DFT results

| crystal | space group | functional | average Bader volume per Cs atom [Å3] | average Bader volume per Tl atom [Å3] | average Bader volume per Cl atom [Å3] |
|---|---|---|---|---|---|
| Cs2TlCl3 (cesium thallium chloride) | R-3c, no. 167 | r2SCAN+rVV10 | 37.7 | 34.4 | 37.0 |